Calculated properties

We ran HSE06 on r2SCAN geometries on an In atom (bonded to 4 O and 1 H; to 6 O without the defect; 1.80 Å from the defect) at interstitial H (charge -1; as H on metal; nearest metals Zn at 1.7 Å, In at 1.8 Å, In at 2.8 Å, Ga at 3.3 Å and Zn at 3.5 Å) in a-InGaZnO4 (cooling rate 3 K/ps) (remark: such values missed their lab check, which had only other elements; a learned potential made the glass; usually not the lowest form at this charge) and found that its ¹¹⁵In NQCC (C_Q) is 140 MHz.